DFT results

With HSE06, we obtain for ZrIr$_7$ in Fm$\bar{3}$m a V/N of 15 A^3/atom. Calculations on BaRhBiO$_6$ in P$\bar{3}$1m with AM05 yield a density of electronic states g(E) within roughly 0.4 eV on either side of the Fermi level of 0.336 states/eV per atom. Calculations on Fe$_3$PdTe$_8$ in C2/m with PBEsol yield a formation energy from the elements of -0.2 eV/atom. With r2SCAN+D3(BJ), we obtain for SeTe in C2/m ((001) plane strained biaxially by +2%) a density of electronic states g(E) within roughly 0.2 eV on either side of the Fermi level of 0.303 states/eV per atom, an avg. Fermi velocity v$_F$ of 7.778 10⁵ m/s, a total energy per atom referenced to zero strain of 4.232 meV/atom and a direction-averaged in-plane stress σ$_{ip}$ (positive for tension) of 1.055 GPa. With r2SCAN+D3(BJ), we obtain for TiPt$_2$S$_2$Se$_4$ in P$\bar{3}$m1 ((0001) plane strained biaxially by -1%) a cell length a of 3.593 Å, a c of 16.73 Å, a ρ$_{calc}$ of 7.260 g/cm³, a mean nearest-neighbour distance of 2.479 Å, a minimum distance from Pt to its nearest neighbors of 2.485 Å and a longest center-to-vertex distance in the Pt coordination polyhedron of 2.489 Å. With PBEsol, we obtain for Ca$_2$MgPt$_4$Ge$_3$ in P$\bar{4}$m2 a theoretical bandgap energy of 0.0 eV. Calculations on Sr$_2$SnH$_8$ in C2/m ((001) plane strained biaxially by -1%) with PET-OMAD-S (machine-learned potential) yield a V/N of 14 A^3/atom. With r2SCAN, we obtain for NiSeTe in P2$_1$3 (at 5 gigapascals) a V/N of 18 A^3/atom. With PBEsol, we obtain for AuVF6 in R-3 (+3% uniaxial strain along [0001]) a theoretical bandgap energy of 0.6 eV. Calculations on beta-InSe in P63/mmc (-2% biaxial strain in the (0001) plane) with r2SCAN+D3(BJ) yield a V/N of 29 A^3/atom. Calculations on BaAg$_2$GeS$_3$Se in P2$_1$ ((100) plane strained biaxially by -2%) with HSE06 yield a V/N of 25 A^3/atom. Calculations on FeNb2S6 in Cm (-0.8% uniaxial strain along [010]) with HSE06+D3 yield a longest center-to-vertex distance in the Fe coordination polyhedron of 2.302 Å and a mean lateral strain ε$_{lat}$ of 0.201 %.